Crystal, System, Theory, Remark, Result
amorphous In-Zn oxide (In:Zn = 2:1), "In atom (bonded to 4 O; 3.56 Å from the defect) at an O vacancy holding one H (charge +1; as H on metal; the missing O was bonded to 4 In; nearest metals In at 1.9 Å, In at 2.4 Å, In at 2.4 Å, In at 2.8 Å and Zn at 3.5 Å)", LAK on r2SCAN geometries, "such values missed their lab check, which had only other elements; a learned potential made the glass", quadrupole coupling C_Q of ¹¹⁵In 364 MHz
a-InZnO (In:Zn = 5:1), "In atom (bonded to 6 O at 2.13 to 2.42 Å), quenched structure 6, no defects", HSE06 on r2SCAN geometries, "such values missed their lab check, which had only other elements; a learned potential made the glass", quadrupole coupling C_Q of ¹¹⁵In 246 MHz
a-InGaZnO (In:Ga:Zn = 3:1:1), "In atom (neighbours O at 2.11, 2.15, 2.18, 2.21 and 2.36 Å; H at 1.84 Å; nearest metal Ga at 3.14 Å; 1.84 Å from the defect) at an O vacancy with one H 3.6 Å away (charge -1; as H on metal; the missing O was bonded to 3 In; the metals nearest to the vacant site are Ga at 1.7 Å, In at 1.7 Å, In at 2.3 Å, In at 3.1 Å and In at 3.1 Å)", LAK on r2SCAN geometries, "such values missed their lab check, which had only other elements; a learned potential made the glass; it may ionize in a larger cell; metals trap two of the electrons, and in HSE06 such forms are almost never as stable as charge +1", quadrupole coupling C_Q of ¹¹⁵In 262 MHz; field-gradient asymmetry η 0.84
amorphous In-Ga oxide (In:Ga = 2:1), "In atom (bonded to 5 O and 1 H; to 6 O without the defect; 2.19 Å from the defect) at an O vacancy holding two H (charge +2; as one H on metal and a hydroxyl; the missing O was bonded to 2 In and 2 Ga; nearest metals Ga at 1.9 Å, In at 2.2 Å, In at 2.3 Å, Ga at 3.3 Å and Ga at 3.5 Å)", DFT-r2SCAN, "such values missed their lab check, which had only other elements; a learned potential made the glass", quadrupole coupling C_Q of ¹¹⁵In 295 MHz; field-gradient asymmetry η 0.26
a-InGaZnO (In:Ga:Zn = 4:1:1), "In atom (bonded to 5 O; to 6 O without the defect; 2.18 Å from the defect) at an O vacancy with one H 2.9 Å away (charge -1; as H on metal; the missing O was bonded to 3 In and 1 Zn; the metals nearest to the vacant site are In at 1.9 Å, In at 2.1 Å, Zn at 2.2 Å, In at 2.2 Å and In at 3.6 Å)", LAK on r2SCAN geometries, "such values missed their lab check, which had only other elements; a learned potential made the glass; it may ionize in a larger cell; metals trap two of the electrons, and in HSE06 such forms are almost never as stable as charge +1", quadrupole coupling C_Q of ¹¹⁵In 191 MHz
amorphous In-Ga-Zn oxide (In:Ga:Zn = 2:3:1), "In atom (with a share of the trapped electrons; neighbours O at 2.10, 2.13 and 2.16 Å; nearest metal Ga at 2.65 Å; 1.34 Å from the defect) at an O vacancy (charge 0; the missing O was bonded to 1 In and 2 Ga; nearest metals In at 1.3 Å, Ga at 1.8 Å, Ga at 2.4 Å, In at 3.3 Å and Zn at 3.5 Å)", LAK on r2SCAN geometries, "such values missed their lab check, which had only other elements; a learned potential made the glass; the sign means little, as η is near 1", quadrupole coupling C_Q of ¹¹⁵In -296 MHz; field-gradient asymmetry η 0.92
a-In₂O₃, "In atom (bonded to 5 O; 2.90 Å from the defect) at interstitial H (charge +1; as a hydroxyl; nearest metals In at 2.4 Å, In at 2.6 Å, In at 2.7 Å, In at 2.9 Å and In at 3.0 Å)", LAK on r2SCAN geometries, "such values missed their lab check, which had only other elements; a learned potential made the glass; the sign means little, as η is near 1", quadrupole coupling C_Q of ¹¹⁵In -204 MHz